Computed values

compound & symmetry & system & functional & result & measured \\
\hline
LuAl$_{2}$SbTe$_{6}$ & #6 & - & r²SCAN+D3 & mass density 5.67 g cm⁻³; energy relative to competing phases 41 meV/atom & - \\
NaCl-type ScS & - & - & r²SCAN+rVV10 & mass density 3.65 g cm⁻³; energy of cohesion 5.80 eV atom⁻¹; density of states at the Fermi level 0.50 per eV per atom & density = 3.66 g/cm³ (x-ray) \\
titanite (CaTiSiO$_{5}$) & #15 & - & G0W0 with the Bethe-Salpeter equation (from r²SCAN) & energy of the lowest-lying direct excitonic state at the G₀W₀+BSE level 4.30 eV; calculated binding energy of the exciton associated with the optical gap 1.13 eV & - \\
Na2MnGeS4 & I-4 & - & HSE06 & calculated band gap 3.25 eV & - \\
Mg2MnH7 & Pmmn & - & r²SCAN & mean atomic volume 7.2 Å³ per atom & - \\
MgBeSiO$_{4}$ & #82 & - & r²SCAN & mean atomic volume 10.4 Å³ per atom & - \\
Sc3Pt2AuIn3 & P-62m & - & r²SCAN & mean atomic volume 19.6 Å³ per atom & - \\
B-Nb$_{2}$O$_{5}$ & #15 & no spin & PBE & mass density 5.06 g cm⁻³; energy of cohesion 6.87 eV atom⁻¹ & Nb2O5 (B, C2/c): density = 5.29 g/cm³ (X-ray); Nb2O5 (phase not stated): cohesive energy = 6.79 eV per atom \\